First-principles data

formula, space group, system, theory, remark, change in rigid work of separation per Te atom relative to the pure crystal [eV], rigid-block cohesive strength estimated at the separation of maximum traction in r2SCAN [GPa], "relative change in peak traction compared with the pure crystal, estimated at the r2SCAN peak opening [%]"
Ir, Fm-3m, "cleavage through a sheet of Te on Ir sites in the (111) plane, 3.91 Te per nm² or 1 per 4 primitive cells of the plane, neutral cell, cut between atomic planes 2.22 Å apart", r2SCAN+rVV10 on r2SCAN geometries, not checked against measurements, -2.22, 32.7, -27.4